{"compound": "aqueous-phase silicon–oxygen bond cleavage by HF with participation of H3O⁺ in hydrogen silsesquioxane modeled as the SiH3–OSiH3 cluster", "system": "3 additional explicit water molecules, 1 M preassociated etchant, associative pathway", "method": "LC-ωPBE-D3(BJ)/SMD//B3LYP-D4", "remark": "this method missed its lab check; in ωB97M-V/SMD it lies below a neighboring minimum, so is no barrier from that side", "Gibbs energy of the first transition state relative to the separated reactants (Si-F forms and 2 H transfers, 25 °C) [kJ/mol]": 55.0, "Gibbs energy of the second transition state relative to the separated reactants (H transfer, 25 °C) [kJ/mol]": 50.0}
{"compound": "CHNH2 adsorbed on Si-terminated hexagonal MoSi2(10-11)", "method": "RPBE//rev-vdW-DF2", "remark": "the same calculation in rev-vdW-DF2 missed its lab check", "formation energy (against CH4(g), NH3(g) and H2(g)) [eV]": 1.67}
{"compound": "La2Ni5B4", "space_group": "C2/m", "system": "r2SCAN-optimized geometry with lattice parameters b < c < a", "method": "r2SCAN + Boltzmann transport with a constant mean free path", "remark": "this method missed its lab check; the bands' parts of the mean Hall coefficient nearly cancel, so unequal scattering could change even its sign; so anisotropic that a polycrystal's value can lie far from the mean", "ordinary weak-field Hall coefficient at 295 K (negative if electron-like) (averaged over directions) [×10⁻¹⁰ m³/C]": -0.257}
{"compound": "F_O in low-density a-InGaZnO4 (5.24 g/cm³)", "system": "O site with d(O–Ga) = 1.83 Å, d(O–Zn) = 1.98 Å, d(O–In) = 2.05 Å in the defect-free cell", "method": "HSE06 (relaxed in HSE06)", "remark": "a learned potential made the glass; not checked against measurements; one site in one model; includes a lasting rearrangement of the glass", "transition level below conduction band (+1/-1) [eV]": -0.15}
{"compound": "Pca2_1 Hf0.5Zr0.5O2 (010) slab in vacuum (6 cation layers)", "system": "P along c, Hf and Zr ordered on alternate planes, Cl substituted for 1 O per 27 Å² on each face, 2 Cl per O removed", "method": "one-shot HSE06 on r2SCAN+rVV10 orbitals and geometries", "remark": "not checked against measurements; the k-mesh can miss a band edge", "ionisation energy (mean of both faces) [eV]": 8.43, "electron affinity (mean of both faces) [eV]": 3.87, "calculated band gap (counting any surface states) [eV]": 4.6}
{"compound": "the gas-phase dissociation Hf(OMe)4(OH2)⁻ → Hf(OMe)3(OH2) + OCH3⁻", "method": "ωB97M-V//ωB97X-D3(BJ)", "remark": "not checked against measurements; more diffuse functions might bind the anion more; the ion is at best metastable", "dissociation energy at 0 K [eV]": 3.50}
{"compound": "h-BN-like AlN with 18.8% Ge and 6.25% compensating vacancies on the cation sublattice, constrained to be planar", "system": "σ = 0, single SQS configuration, Al36Ge9N48", "method": "PBEsol", "remark": "not checked against measurements", "lattice constant a [Å]": 3.294, "lattice constant c [Å]": 4.230}
{"compound": "amorphous In-Ga-Zn oxide (In:Ga:Zn = 3:2:1)", "system": "O atom (neighbours Ga at 1.83 Å (which has 4 O), Ga at 1.88 Å (4 O), Ga at 1.92 Å (5 O); 2.4 Å from the defect) at an O vacancy (charge 0; the missing O was bonded to 2 In and 2 Ga; nearest metals In at 1.9 Å, Ga at 2.2 Å, In at 2.3 Å, Ga at 2.4 Å and In at 2.9 Å)", "method": "r2SCAN", "remark": "such values missed their lab check; a learned potential made the glass", "quadrupole coupling C_Q of ¹⁷O [MHz]": 5.62, "field-gradient asymmetry η": 0.49}
{"compound": "quartz (silicon(IV) oxide)", "space_group": "P3221", "system": "As_O defect, spin-polarized, total moment 0 μB at charge state +3 and 1 μB at charge state +2", "method": "DD-r2SCAN", "remark": "it has rearranged away from the named sites; a lower electronic state was found; an unsure charge correction; one vibration describes it poorly; a lower state was found; such barriers missed their lab check, and real ones can be far lower", "classical capture barrier from the configuration-coordinate curves (hole capture at charge +2) [eV]": 0.22, "Marcus capture barrier (hole capture at charge +2) [eV]": 0.04}
{"compound": "amorphous Si3N4 with 4.3 NH2 and 4.3 NH per 100 Å² of surface", "system": "HfCl4 adsorbed on a full inhibitor layer of 1,2-ethanedithiol (bound by ethanedithiol + NH2* → C2H5S2* + NH3; 3.4 per nm²), surface cell area 1.16 nm²", "method": "transition-state theory on optB88-vdW//r2SCAN+rVV10", "remark": "not checked against measurements; one patch of a glass that a learned potential made; the reference layer relaxed to a lower form; the slab has a lower form; with estimated vibrations", "Arrhenius activation energy of molecular desorption (250 °C) [eV]": 1.18, "log10 of the rate constant of molecular desorption in s⁻¹ (150 °C)": 3.4, "log10 of the rate constant of molecular desorption in s⁻¹ (250 °C)": 6.1, "log10 of the rate constant of molecular desorption in s⁻¹ (350 °C)": 7.9}
{"compound": "perovskite SrTiO3 with 1 La for Sr and 1 Al for Ti in 4 formula units", "system": "lowest arrangement found, (001) film at -3% biaxial strain, space group P2", "method": "r2SCAN+rVV10", "remark": "not checked against measurements; for one orientation of the dopants", "strain energy relative to the stress-free cell [meV per formula unit]": 92.6, "mean in-plane stress (positive if tensile) [GPa]": -10.0}
{"compound": "interfacial C at coincident Rh(111)/w-AlN(000-1) (N-terminated)", "system": "Γ = 1/0.75 atoms/nm², 4:3 interface supercell, twisted by 30°, AlN lattice strained -0.1% and -0.1%", "method": "RPBE", "remark": "the same calculation in r2SCAN missed its lab check; an idealized interface, with no sites tried inside the AlN", "Rice-Wang change in the work of separation per solute atom (negative if embrittling) (solute on the Rh fracture surface) [eV]": -0.22}
{"compound": "H2O2 adsorbed on bare θ-TaN(0001), ending in Ta", "system": "coverage 1.12 per nm², reacted: split into 2 × OH (on Ta), 1 O-O bond opened", "method": "RPBE", "remark": "the same calculation in r2SCAN+rVV10 missed its lab check; the surface is metastable, as it has a lower form", "reactive adsorption energy from the gas (negative if exothermic) [eV]": -7.25}
{"compound": "loss of one H atom from adsorbed CH3C(O)CHCHCHCH to the Rh(211) surface, leaving CH3C(O)CHCHCHC* and H*", "method": "r2SCAN+rVV10//rev-vdW-DF2", "remark": "not checked against measurements; the slab's lower magnetic state isn't used", "reaction energy (each species adsorbed separately) [eV]": -0.66}
{"compound": "gas-phase dissociative electron attachment e⁻ + SnCl2(NMe2) → SnCl(NMe2) + Cl⁻", "method": "ωB97M-V//ωB97X-D3(BJ)", "remark": "not checked against measurements", "thermochemical threshold energy at 0 K [eV]": -1.37}
{"compound": "HfO2 (polar orthorhombic Pca2₁) doped with Ni on 3.12% of the cation sublattice and charge-balanced by vacancies on 1.56% of O sites", "system": "cell relaxed to zero stress, single Hf31NiO63 SQS, all units switched together through Pbcm, oxygen penetrating the cation planes", "method": "HSE06 on r2SCAN+rVV10 geometries", "calculated band gap (at the transition state) [eV]": 4.5}